Simulation summary

Crystal & Symmetry & Case & Method & Remark & Result \\
\hline
calcium palladium arsenide (Ca$_{3}$PdAs$_{4}$) & Immm, No. 71 & in the Sr$_{3}$PdAs$_{4}$ lattice & PET-OMAD-S (machine-learned potential) & - & lowest optical phonon at the zone centre (negative if imaginary) 36.00 cm⁻¹ \\
1T-TiS2 & P-3m1 & +3.38% shear strain between [11-20] and [1-100] & GFN1-xTB (tight binding) & - & lowest optical phonon at the zone centre (negative if imaginary) 217.2 cm⁻¹ \\
Ba$_{2}$GaSbO$_{6}$ & Fm-3m, No. 225 & - & GGA-PBEsol & - & lowest optical phonon at the zone centre (negative if imaginary) 115.7 cm⁻¹; mean lattice thermal conductivity at 300 K 5.968 W/(m K); mean lattice thermal conductivity at 300 K with a single isotope of each element 5.995 W/(m K) \\
zirconium aluminum carbide (Zr$_{2}$AlC) & R3m, No. 160 & - & r²SCAN & - & lowest optical phonon at the zone centre (negative if imaginary) 157.2 cm⁻¹ \\
K$_{2}$SrIn intermetallic & P4/mmm, No. 123 & - & HISS+SOC & - & lowest optical phonon at the zone centre (negative if imaginary) 29.64 cm⁻¹ \\
Pd$_{2}$Au$_{2}$Zn intermetallic & I4/mmm, No. 139 & - & GGA-PBEsol & - & lowest optical phonon at the zone centre (negative if imaginary) 73.92 cm⁻¹; resistivity from phonons at 300 K (in the basal plane) 2.728 μΩ cm; resistivity from phonons at 300 K (along c) 3.100 μΩ cm; electron-phonon coupling constant λ 0.123; electrons' mean free path at 300 K 40.60 nm \\
manganese zinc selenide (MnZnSe$_{2}$) & P-4m2, No. 115 & - & r²SCAN+rVV10 & not the ground state & lowest optical phonon at the zone centre (negative if imaginary) 94.93 cm⁻¹ \\
niobium arsenide & I4$_{1}$md, No. 109 & under biaxial strain of -1.2% in the (100) plane & r²SCAN & - & lowest optical phonon at the zone centre (negative if imaginary) 149.1 cm⁻¹ \\